Q: What does ωB97M-V//ωB97X-D3(BJ) give for the reaction ZrFCl(g) → ZrF(g) + Cl(g) (remark: not checked against measurements; a ground state's spin is unsure)?
A: The bond dissociation energy (BDE) at 0 K is 5.11 eV.

Q: What does hybrid DFT (HSE06) give for the vacancy–vacancy complex (Vac_O–Vac_O) in ZrHfO4 in Pc (chemically ordered alloy, most stable configuration at every charge state) (remark: not checked against measurements)?
A: The relaxation volume in charge state 0 is -3.9 Å3, the dE_f/dε for biaxial strain in the (001) plane, tension positive, q = 0 is 19 meV/% and the formation energy change per unit tensile strain under [100] uniaxial stress, defect charge 0 is 14 meV/%.

Q: What does CCSD(T) with measured sublimation enthalpies and rev-vdW-DF2's formation energy of the solid give for the reaction NbCp(CO)4(g) + 2 SiH4(g) → NbSi2(s) + 5/3 CH3CCH(g) + 4 CO(g) + 19/6 H2(g)?
A: The ΔH_rxn(298 K) is 2.00 eV.

Q: What does ωB97M-V//PBE0-D3(BJ) give for gaseous Rh(hfac)(CO)2 (hfac: hexafluoroacetylacetonato)?
A: The spin multiplicity of the lowest-energy spin state is 1.

Q: What does HSE06 on r²SCAN geometries give for an O atom (bonded to 4 In; to 3 In and 1 Zn without the defect; 3.71 Å from the defect) at an O vacancy holding one H (charge +1; as H on metal; the missing O was bonded to 2 In and 2 Ga; nearest metals Ga at 1.8 Å, Ga at 2.1 Å, In at 2.5 Å, In at 2.5 Å and Zn at 3.2 Å) in amorphous In-Ga-Zn oxide (In:Ga:Zn = 4:2:3) (remark: such values missed their lab check; a learned potential made the glass)?
A: The ¹⁷O C_Q is -2.65 MHz.

Task: estimate the DFT (r2SCAN) result for an In atom (bonded to 6 O; 2.57 Å from the defect) at interstitial H (charge -1; as a hydroxyl; nearest metals Zn at 2.2 Å, In at 2.6 Å, Zn at 2.9 Å, In at 3.1 Å and In at 3.1 Å) in amorphous InZnO_x (In/Zn = 2/1) (remark: such values missed their lab check, which had only other elements; a learned potential made the glass; the structure isn't a minimum in HSE06; it may ionize in a larger cell; metals trap two of the electrons, and in HSE06 such forms are almost never as stable as charge +1; includes a lasting rearrangement of the glass; the sign means little, as η is near 1).
Answer: quadrupole coupling constant C_Q of ¹¹⁵In 153 MHz and quadrupolar asymmetry parameter ηQ 0.99

Q: What does r²SCAN+rVV10 give for MoO2Cl2 adsorbed on a full inhibitor layer of isopropanol (bound by iPrOH → C3H7O* + ½ H2; 3.9 per nm²), less one molecule per cell, on clean Mo(110) surface (lateral cell area: 1.54 nm²) (remark: the inhibitors move aside, over an unknown barrier)?
A: The closest approach of the molecule's O to any surface Mo atom is 2.12 Å, the smallest adsorbate–substrate Mo–Mo separation is 2.63 Å, the height of the precursor Mo atom above the topmost heavy atom of the undisturbed layer is -1.4 Å and the net Bader charge of the adsorbed molecule is -2.00 e.

Q: What does hybrid DFT (HSE06) give for the Al–N complex (Al_Hf–N_O) in ferroelectric orthorhombic HfO2 (lowest-energy configuration for each charge state) (remark: not checked against measurements)?
A: The Ω_rel for q = +3 with EF at the valence-band maximum is 2.7 Å3 and the defect relaxation volume in charge state +3 at EF = E_CBM is 6.9 Å3.

Task: estimate the DFT (PBEsol) result for randomly located nickel vacancy defects (V_Ni) in NiAl3 in Pnma (25% of Ni sites, equivalent to 6.2 per 100 total lattice sites).
Answer: N(EF) 0.31 states/(eV atom)

Task: estimate the PBEsol + Boltzmann transport with a constant mean free path result for Ni2Ta3Si in Fd-3m (r2SCAN-relaxed structure) (remark: not checked against measurements).
Answer: orbital contribution to the transverse MR ratio (3-axis avg., B·λ = 100 T·nm) 7.0 %, orbital contribution to the transverse MR ratio (3-axis avg., B·λ = 1000 T·nm) 120 %, longitudinal orbital magnetoresistance Δρ/ρ at Bℓ = 100 T nm, averaged over three axes 3.6 % and longitudinal orbital magnetoresistance Δρ/ρ at Bℓ = 1000 T nm, averaged over three axes 36 %

Q: What does ωB97M-V//ωB97X-D3(BJ) give for the dissociation of gas-phase ZrClBr2⁺ into ZrClBr⁺ and Br (remark: not checked against measurements)?
A: The fragmentation energy at 0 K is 3.88 eV.

Task: estimate the DFT (LDA) result for wz-GaN with a cation-site In concentration of 4.17% (no applied stress, one SQS realization with cell contents Ga46In2N48) (remark: not checked against measurements).
Answer: electromechanical coupling factor kt² 1.8 %

Task: estimate the transition-state theory on optB88-vdW//r²SCAN+rVV10 result for the reaction [C2F3O2]* + Ru(tmm)(CO)3 → [C2F3O2]Ru(tmm)(CO)2* + CO (Ru(tmm)(CO)3 = tricarbonyl(trimethylenemethane)ruthenium) at a full inhibitor layer of CF3COOH (bound by CF3COOH → C2O2F3* + ½ H2; 6.1 per nm²) on clean Cu(111) surface (surface cell area 1.48 nm², p = 10 Pa) (remark: not checked against measurements; a higher saddle may lie on the way; a spectator ligand has slipped on or left its metal; with estimated vibrations).
Answer: base-10 logarithm of the per-site net rate in s⁻¹ at 150 °C, assuming no competing reactions -25.1, base-10 logarithm of the per-site net rate in s⁻¹ at 250 °C, assuming no competing reactions -20.4 and base-10 logarithm of the per-site net rate in s⁻¹ at 350 °C, assuming no competing reactions -17.2

Task: estimate the dielectric-dependent range-separated hybrid r²SCAN result for adjacent Se vacancies in the same plane of free-standing monolayer 1T-HfSe2 (remark: a shallow level, mostly set by the cell's size; depends on the cell's size; an unsure charge correction; such values missed their lab check).
Answer: charge-state transition level (2+/+) referenced to the VBM 1.20 eV, charge-state transition level (2+/+) under the CBM 0.85 eV and ε(+2/+1) vs. vacuum -5.29 eV

Q: What does r²SCAN + Boltzmann transport give for pristine Si-terminated (100) surface of MnP-type NiSi (surface termination: first layer 0.73 Å above second layer ((Si)), primitive in-plane cell) (remark: this method missed its lab check on pure metals)?
A: The degree of diffuse electron scattering, 1 - p (0 when purely specular) is 0.327, the excess resistivity × film thickness per surface, thick-film limit, mean over current directions is 7.78 μΩ cm nm, the surface-scattering contribution to the resistivity–thickness product per surface, thick-film limit, current along [010] is 9.91 μΩ cm nm, the surface-scattering contribution to the resistivity–thickness product per surface, thick-film limit, current along [001] is 5.67 μΩ cm nm, the 1 - p, unrelaxed (0 for a specular surface) is 0.446 and the (ρ_film − ρ0)·t/2 for a thick film with two identical, totally diffuse surfaces is 23.83 μΩ cm nm.

Q: What does ωB97M-V//ωB97X-D3(BJ) give for the gas-phase dissociative ionization e⁻ + GeH3(OH) → GeH2(OH) + H⁺ + 2 e⁻ (remark: not checked against measurements)?
A: The 0 K thermochemical threshold energy is 16.93 eV.